With r²SCAN, we obtain for Ag1 Sc1 Y2 [P4/mmm] an electronic DOS in a window of about ±0.4 eV centered on the Fermi energy of 1.392 states/eV per atom.
With MS0, we obtain for Pt1 S1 Sc6 Se1 [P6̄] an electronic DOS in a window of about ±0.4 eV centered on the Fermi energy of 0.964 states/eV per atom and an E_mix (ref. Sc₆PtSe₂ and Sc₆PtS₂, both P6̄2m) of 1.895 meV per atom.